Task: estimate the r2SCAN+rVV10//PBE0-D3(BJ) result for the gas-phase reaction Al(CH3CH(CH2)CH3)F2 → Al(CH3CHCH2)F2 + CH3 (remark: not checked against measurements).
Answer: reaction enthalpy at 298 K 298.5 kJ/mol

Task: estimate the r2SCAN+rVV10 result for wurtzite AlN containing 27.1 at.% scandium relative to total cations ((0001) film at +1% biaxial strain, one quasi-random Al35Sc13N48 cell).
Answer: volume per cation site 22.79 Å³, c/a ratio 1.518, mean internal parameter u 0.3963 and mean in-plane stress (positive if tensile) 3.2 GPa

Q: What does optB88-vdW//r2SCAN+rVV10 give for the reaction Mo(PhEt)2 → Mo(PhEt)* + PhEt* (Mo(PhEt)2 = bis(ethylbenzene)molybdenum) at a full inhibitor layer of acetylacetone (enol) (bound by Hacac → C5H7O2* + ½ H2; 3.3 per nm²) on bare molybdenum(110) (1.54 nm² cell) (remark: not checked against measurements; a structure isn't fully relaxed; from a constrained structure, not a true saddle; its electronic state is in doubt; the inhibitors move aside, over an unknown barrier)?
A: The transition-state energy (relative to the separated reactants) is 7.98 eV, the activation barrier (from the adsorbed state) is 8.91 eV and the shift of the transition-state energy by the inhibitor (inhibited less uninhibited surface, each at its best site) is 10.91 eV.

Task: estimate the ωB97M-V/C-PCM//B3LYP-D4 result for the Si-H cleavage reaction between F⁻(aq) and the Si(GeH3)2(OH)-H cluster model of SiGe (3 further explicit waters, etchant at 1 mol/L, associative path) (remark: this method missed its lab check; no saddle was found, so a constrained structure stands in for it).
Answer: Gibbs energy of the second transition state relative to the separated reactants (Si-H breaks, 25 °C) 82.3 kJ/mol

Q: What does DFT (r2SCAN) give for an O atom (bonded to 2 In and 1 Ga; 3.48 Å from the defect) at an O vacancy (charge 0; the missing O was bonded to 4 In; nearest metals In at 1.9 Å, In at 2.1 Å, In at 2.3 Å, In at 3.0 Å and Ga at 3.2 Å) in amorphous In-Ga mixed oxide with a molar In-to-Ga ratio of 3:1 (remark: such values missed their lab check; a learned potential made the glass; it may ionize in a larger cell)?
A: The quadrupole coupling C_Q of ¹⁷O is -4.05 MHz and the field-gradient asymmetry η is 0.53.

Q: What does PBEsol on r2SCAN+rVV10 geometries give for a proton bonded to O at the 180° domain wall on (100) in polar orthorhombic (Pca2₁) Hf0.5Zr0.5O2 (with the tetragonal pattern reversed and the polar layers in register, cations ordered in planes that alternate along c, charge +1, defect at (0.25, 0.75, 0.25) of the non-polar parent's cell, 3-fold O site, one defect per 51 Å² of wall, wall moving with oxygen crossing the cation plane) (remark: not checked against measurements)?
A: The barrier for the same area of wall without the defect is 0.116 eV.

Task: estimate the PBEsol (partly with r2SCAN force constants) + T-matrix and Boltzmann transport result for Li_Be in bromellite (BeO) (charge -1, no free-carrier scattering, 1e20 defects/cm³) (remark: the same calculation in r2SCAN missed its lab check on dopants that give free carriers).
Answer: mean phonon-defect scattering rate from the mass change alone (3 THz) 0.0027 ns⁻¹, mean phonon-defect scattering rate from the mass change alone (4 THz) 0.0086 ns⁻¹, mean phonon-defect scattering rate from the mass change alone (6 THz) 0.044 ns⁻¹, mean phonon-defect scattering rate from the mass change alone (8 THz) 0.15 ns⁻¹, mean phonon-defect scattering rate from the mass change alone (12 THz) 1.1 ns⁻¹ and mean phonon-defect scattering rate from the mass change alone (16 THz) 0.98 ns⁻¹

Q: What does rev-vdW-DF2 give for Al(CH3CH(CH2)CH3)2(CH2CHCH2) adsorbed on Al/Rh-terminated RhAl(110) (remark: this method missed its lab check; a bond is so stretched that an adsorbate may be little more than its pieces)?
A: The adsorption energy (negative if bound) is -2.70 eV and the formation energy (against Al(s), CH4(g) and H2(g)) is 5.78 eV.

Q: What does RPBE + defect scattering theory give for off-center O on the Ta site in hexagonal TaSi2 [P6222, no. 180] (remark: not checked against measurements)?
A: The residual resistivity in the dilute limit (averaged over directions) is 74.2 μΩ cm per at.%.

Task: estimate the DFT (r2SCAN) result for polar orthorhombic (Pca21) Hf0.5Zr0.5O2 with Fe on 12.5% of the cation sites and compensating vacancies on 3.12% of the O sites (stress-free, one quasi-random Hf14Zr14Fe4O62 cell, single domain, axis 1 the long one and 3 along the polarization as counted from fluorite) (remark: not checked against measurements).
Answer: elastic constant C11 294 GPa, elastic constant C22 354 GPa, elastic constant C33 355 GPa, elastic constant C23 118 GPa, elastic constant C13 80 GPa and elastic constant C12 113 GPa

Task: estimate the rev-vdW-DF2 result for adsorbed SiI3CH2CHCH2 on Si-terminated CoSi2(111).
Answer: shortest bond from adsorbate C to surface Co 2.10 Å, shortest bond from adsorbate C to surface Si 2.12 Å, longest C-C bond length within the adsorbate 1.52 Å, C-Si bond length within the adsorbate 1.88 Å and longest Si-I bond length within the adsorbate 2.47 Å

Q: What does B3LYP-D4/C-PCM give for aqueous SiF-O at a corner of the cube Si8O12, whose other corners bear H (before any attack on the bond shown by the dash)?
A: The Si-O distance (bond to the leaving group) is 1.613 Å.

Task: estimate the HSE06 (partly with r2SCAN force constants) + T-matrix and Boltzmann transport result for H_O in baddeleyite (ZrO2) (threefold O site, charge +1, no free-carrier scattering, averaged over directions) (remark: the same calculation in r2SCAN missed its lab check on dopants that give free carriers; the defect's scattering is probably a little low; the host's anharmonic force constants fit less well than usual).
Answer: lattice thermal conductivity at 300 K (1e17 defects/cm³) 11.1 W/(m K), lattice thermal conductivity at 300 K (1e18 defects/cm³) 11.1 W/(m K), lattice thermal conductivity at 300 K (1e19 defects/cm³) 11.0 W/(m K), lattice thermal conductivity at 300 K (1e20 defects/cm³) 10.6 W/(m K) and lattice thermal conductivity at 300 K (1e21 defects/cm³) 8.13 W/(m K)

Task: estimate the ωB97M-V//ωB97X-D3(BJ) result for the gas-phase dissociation AcOEt⁻ (in loosely held pieces) → CH3CHOC(O)CH3⁻ + H (parent molecule: ethyl acetate) (remark: not checked against measurements; the ion is at best metastable).
Answer: dissociation energy at 0 K 3.34 eV

Q: What does r2SCAN-D4//ωB97X-D3(BJ) give for the reaction MoClI(g) → MoI(g) + Cl(g) (remark: not checked against measurements)?
A: The bond dissociation energy at 0 K is 3.90 eV.

Q: What does r2SCAN+rVV10 give for (0001)-oriented wurtzite Al0.67Sc0.33N between shorted (111)-oriented aluminum electrodes (8 cation planes thick, ordered alloy with zigzag chains of the rarer cation, fcc Al strained to fit the film, abrupt single-domain model, with 2/3 N added for each outermost cation at its top interface, polarized away from the top interface, planes counted from the interface that the polarization points away from) (remark: not checked against measurements; an electrode reconstructed)?
A: The out-of-plane polar cation-anion offset in cation plane 7 is 0.50 Å and the out-of-plane polar cation-anion offset in cation plane 8 is 0.54 Å.